First-principles data

PbCl₂, atomically thin sheet, uniaxially strained by -0.5% along a shortest lattice vector
functional: PBE
ionization energy: 7.46 eV

GeSb₂Te₄, atomically thin sheet, isotropic in-plane strain of +0.75%
functional: HSE06@PBE
remark: doubtful
ionization energy: 4.69 eV

WS₂, atomically thin sheet
functional: PBEsol
ionization energy: 5.76 eV

GaTe, sheet
functional: HSE06@PBE
ionization energy: 5.65 eV

WMoTe₄, atomically thin sheet
functional: PBE0
ionization energy: 5.44 eV

InTeI, sheet, +3% uniaxial strain along a shortest lattice vector
functional: r2SCAN+D3(BJ)
ionization energy: 6.53 eV

GeTe, atomically thin sheet
functional: r2SCAN
ionization energy: 4.32 eV

InSe, sheet
functional: PBE+D3(BJ)
ionization energy: 5.99 eV

Bi₃Sb₃SeS₂Te₆, atomically thin sheet, isotropic in-plane strain of -0.8%
functional: LDA
remark: doubtful
ionization energy: 5.07 eV

GaSe, atomically thin sheet, isotropic in-plane strain of +1.5%
functional: PBE0@PBE
ionization energy: 6.54 eV

InNbN₂Br₂, atomically thin sheet
functional: PBE
remark: doubtful
ionization energy: 5.99 eV

Bi₂SSeTe, atomically thin sheet
functional: LDA
remark: doubtful
ionization energy: 6.36 eV

PtSe₂, atomically thin sheet, keeping the PtS₂ lattice
functional: PBEsol
ionization energy: 5.29 eV

InSb₃Te₆, atomically thin sheet
functional: PBE
remark: doubtful
ionization energy: 5.11 eV

BiInSe3, sheet
functional: PBE+SOC
remark: doubtful
ionization energy: 6.07 eV

Sb₂Se₃, atomically thin sheet
functional: LDA
ionization energy: 5.33 eV

BP, atomically thin sheet
functional: PBE+D3(BJ)
ionization energy: 5.11 eV

Mo₂S₃Se, atomically thin sheet
functional: PBEsol
remark: doubtful
ionization energy: 5.97 eV

Sb₂S₃, atomically thin sheet, isotropic in-plane strain of +0.75%
functional: PBEsol
ionization energy: 5.40 eV

Sn₂S₃Se, atomically thin sheet
functional: HSE06
remark: doubtful: the cells may differ in a second way, such as a distortion that only some of them made, so their differences needn't come from the stated change
ionization energy: 7.04 eV

SnMgO₂, atomically thin sheet, uniaxially strained by -1.5% along a shortest lattice vector
functional: PBE+D3
remark: doubtful
ionization energy: 3.49 eV

AlN, atomically thin sheet, isotropic in-plane strain of -0.8%
functional: PBE
ionization energy: 5.33 eV

MoO3, sheet, +3% biaxial strain in its plane
functional: PBEsol
ionization energy: 8.66 eV

SnBi₂Te₄, atomically thin sheet, keeping the GeBi₂Te₄ lattice
functional: HSE06@PBE
ionization energy: 4.81 eV